Calculated properties

Within r2SCAN ΔSCF on r2SCAN+rVV10 geometries, a Ni atom (in C3NiO3; bonded to 3 C, and to 3 Cu of the surface) of the adsorbed product of the step Ni(CO)4 → Ni(CO)3* + CO* on clean Cu(111) surface (coverage 1.14 × 10¹⁴ cm⁻²) (remark: its lab check passed, but had no case like this; its calibration, in a metal, may not carry over; the product may have lower forms; less sure for a transition metal in a compound) is found to have a Ni 2p3/2 binding energy (referenced to the Fermi level, calibrated to one measured line) of 854.17 eV.
A surface Ni atom (bonded to 5 Si, and to I of the adsorbate; 0.1 Å above the adsorbate-free surface's top heavy atom) beside reacted TiI4 (split into I2Ti (on Ni and Si), I (on Si) and I (on Ni)) on clean NiSi(010) (Pnma setting, b the shortest axis) (coverage 0.89 × 10¹⁴ cm⁻²) was studied in r2SCAN ΔSCF on r2SCAN+rVV10 geometries (remark: its lab check passed, but had no case like this; the thin slab distorts; the surface is metastable, as it has a lower form; its calibration, in a metal, may not carry over; other products may be lower), where its Ni 2p3/2 binding energy (referenced to the Fermi level, calibrated to one measured line) equals 852.83 eV.